Calculated properties

Sc-doped wurtzite AlN with Sc on 29.2% of cation sites, fully relaxed, single Al<sub>34</sub>Sc<sub>14</sub>N<sub>48</sub> SQS
functional: r2SCAN
remark: the same calculation in r2SCAN+rVV10 missed its lab check
ε<sub>∞</sub> perpendicular to c: 4.86
ε<sub>∞</sub>,∥: 5.08

MgO(100) (clean surface), etch step CH3Cl(g) → CH3 (on 1 O) + Cl (on 1 Mg) (CH3Cl breaking its C-Cl bond), cell area 1.41 nm²
functional: HSE06-D3(BJ)//r2SCAN+rVV10
remark: not checked against measurements
activation barrier relative to the adsorbed reactants: 1.83 eV
energy of the transition state with respect to the infinitely separated reactants: 1.36 eV
reverse barrier: 1.85 eV
overall reaction barrier, taken as the greatest climb from any state to one after it: 1.83 eV

the gas-phase dissociation PH2(OH)⁺ → PH2 + OH⁺
functional: ωB97M-V//ωB97X-D3(BJ)
remark: not checked against measurements
ΔE<sub>diss</sub>(0 K): 7.61 eV

the gas-phase dissociation SiMe3(NH2) → SiMe3 + NH2
functional: r2SCAN-D4//ωB97X-D3(BJ)
remark: not checked against measurements
D_0: 4.34 eV